- V_O+H complex in a-InScO with In:Sc = 5:1, mean value over the sites: HSE06 (relaxed in HSE06) (remark: a learned potential made the glass; not checked against measurements; the RPA puts such levels lower in energy; some of its traps are shallow in r2SCAN, and may ionise in a larger cell; leaves out sites that trap nothing; at some sites another trap is over 1 eV lower) (+1/-1) level's depth below the conduction band minimum -0.79 eV, energy of the conduction band minimum relative to the (+1/-1) transition level, after any downhill hop at each charge -0.92 eV
- the first intermediate in the aqueous cleavage of the Si-Si bond of Si(OH)3-SiH2PH2 (a cluster model of phosphorus-doped silicon) by HF, 3 further explicit waters, etchant at 1 mol/L, associative path; at this point: adduct: B3LYP-D4/C-PCM Si(central)–Si(leaving) bond length 2.351 Å, new Si–F bond length 1.760 Å, angle between the newly bound group and the leaving group at the reaction center 88 deg
- gaseous ZnH(NHtBu), name: (tert-butylamido)hydridozinc: G0W0@ωB97X-D3(BJ)//ωB97X-D3(BJ) (remark: not checked against measurements) E<sub>B</sub> of occupied level 8 (numbered from the HOMO, degenerate levels grouped) 14.1 eV, E<sub>B</sub> of occupied level 9 (numbered from the HOMO, degenerate levels grouped) 15.1 eV, E<sub>B</sub> of occupied level 10 (numbered from the HOMO, degenerate levels grouped) 15.2 eV, E<sub>B</sub> of occupied level 11 (numbered from the HOMO, degenerate levels grouped) 15.7 eV, E<sub>B</sub> of occupied level 12 (numbered from the HOMO, degenerate levels grouped) 16.9 eV, E<sub>B</sub> of occupied level 13 (numbered from the HOMO, degenerate levels grouped) 16.9 eV
- aqueous oxidation of the Si-H bond of Si-H on the dimer of a nine-atom cage cut from Si(100) and capped with H (a cluster model of silicon) by H2O2 with HF, 3 additional explicit water molecules, 1 M preassociated etchant, single-step oxidation: ωB97M-V/C-PCM//B3LYP-D4 (remark: this method missed its lab check) Gibbs free energy of the reactant complex relative to the separated reactants at 25 °C 24.2 kJ/mol, Gibbs energy of activation Δ‡G from separate reactants (T = 25 °C, making Si–O and H–O, breaking Si–H and O–O, transferring 4 H) 145.4 kJ/mol, Gibbs energy ΔG of the post-reactive complex relative to the reactants at infinite separation (25 °C) -381.6 kJ/mol
- cobalt monosilicide (CoSi) in P2<sub>1</sub>3, mode I cleavage on (110), B20 prototype, cleavage between layers separated by 0.39 Å, symmetric Si termination: RPBE on rescaled r2SCAN geometries (remark: not checked against measurements; may be of another magnetic state) ideal work of separation to form two surfaces relaxed with (1×1) periodicity 3.62 J m-2, unrelaxed work of separation (both surfaces combined) 3.82 J m-2, maximum traction under rigid separation (estimated at the r2SCAN peak-traction opening) 33.2 GPa
- 4H-silicon carbide, defect pair of a vanadium substitutional on Si and a Si monovacancy, hk configuration on the Si sublattice, M = 0 μB (q = +1) and 1 μB (q = 0), metastable geometry in the +1 charge state: HISS (remark: the same atoms are lower as another defect; the spin is unsure; may be a broken-symmetry spin state; a lower electronic state was found; such values missed their lab check) E<sub>rel</sub> (q = +1, from the q = 0 geometry) 0.33 eV, Huang–Rhys S of the final charge state +1 after a vertical transition at the geometry of charge state 0 4.8, effective phonon frequency ħΩ for charge state +1 in the +1/0 configuration coordinate diagram 59 meV, E<sub>rel</sub> (q = 0, from the q = +1 geometry) 0.38 eV, Huang–Rhys S of the final charge state 0 after a vertical transition at the geometry of charge state +1 5.4, effective phonon frequency ħΩ for charge state 0 in the +1/0 configuration coordinate diagram 63 meV
- unsupported 6-cation-layer HfO<sub>2</sub> (001) slab cleaved from the antipolar Pbca phase, indexed to lattice parameters 10.0, 5.2 and 5.0 Å, clean slab, each 52 Å² surface cell containing 1 O vacancy and 2 Al on second-cation-layer Hf sites: LDA on r2SCAN+rVV10 geometries (remark: the same calculation in r2SCAN+rVV10 missed its lab check; includes a move of the O vacancy to the surface; the doped film is only metastable with the dopants in the middle) dopant segregation energy referenced to the central layers of the film (negative values favour segregation) -0.791 eV per Al
- amorphous Ga-Zn oxide (Ga:Zn = 1:1), Zn atom (neighbours O at 1.88, 1.94, 2.03 and 2.12 Å; nearest metal Ga at 2.81 Å; 2.55 Å from the defect) at an O vacancy (charge +2; the missing O was bonded to 1 Ga and 2 Zn; nearest metals Zn at 2.5 Å, Zn at 2.5 Å, Ga at 2.8 Å, Ga at 3.1 Å and Ga at 3.4 Å): HSE06 on r2SCAN geometries (remark: such values missed their lab check; a learned potential made the glass; includes a lasting rearrangement of the glass) C_Q(⁶⁷Zn) 30.5 MHz, electric-field-gradient (EFG) asymmetry η 0.62
- interstitial H near the interface of SiO2 on GaN(1-100), 5.3 Å into the GaN from interface 1, bonded to 1 N at charge +1, bonded to 3 Ga at charge -1: TASK (remark: one site in one model; shallow levels aren't counted; its depth differs with its charge) stable defect charge at E<sub>F</sub> − E<sub>V</sub> = 0, with E<sub>V</sub> that of GaN 1 e, equilibrium charge state with E<sub>F</sub> at the conduction band edge of GaN -1 e
- SiClF* dissociation to SiF* and Cl* on Mo/Si-terminated t-MoSi<sub>2</sub>(110): optB88-vdW//rev-vdW-DF2 (remark: the same calculation in rev-vdW-DF2 missed its lab check) intrinsic activation energy of the surface step, from the adsorbed reactant 0.15 eV
- dissociation of adsorbed RuHCl3 into adsorbed RuCl3 and H on the Al/Ru-terminated RuAl(110) surface: harmonic transition-state theory on r2SCAN+rVV10//rev-vdW-DF2 (remark: the same calculation in rev-vdW-DF2 missed its lab check on barriers; the slab's lower magnetic state isn't used) base-10 logarithm of the forward reaction rate constant in s⁻¹ at 200 °C 11.7, base-10 logarithm of the forward reaction rate constant in s⁻¹ at 300 °C 12.0, base-10 logarithm of the forward reaction rate constant in s⁻¹ at 400 °C 12.1, log10 of the reverse rate coefficient in s⁻¹ per surface site at 300 °C, for unit coverages of the reacting species 11.9
- clean (110)-oriented InAs surface, neutral Ga atom on In's site, 1.57 nm² supercell: HSE06-D3(BJ)//r2SCAN+rVV10 (remark: r2SCAN+rVV10 missed its lab check) E<sub>seg</sub> (layer 6 → top layer), negative if favorable 0.04 eV, E(layer 2) − E(layer 6) -0.02 eV, segregation energy from the 6th to the 3rd atomic layer, negative if favorable -0.01 eV, segregation energy to the 4th atomic layer from the 6th (negative = energetically favored) -0.01 eV